Task: estimate the rev-vdW-DF2 result for the reaction Rh(acac)(cod)(g) + 19 H2O(g) → Rh(s) + 8 CO2(g) + 5 CO(g) + 57/2 H2(g) (acac: acetylacetonate, cod: 1,5-cyclooctadiene) (remark: this method missed its lab check, putting depositions too far uphill).
Answer: reaction energy from total electronic energies 16.08 eV, reaction Gibbs energy at 200 °C with all gaseous species at partial pressures of 1 bar -1.74 eV, reaction Gibbs energy at 300 °C with all gaseous species at partial pressures of 1 bar -4.32 eV and reaction Gibbs energy at 400 °C with all gaseous species at partial pressures of 1 bar -6.96 eV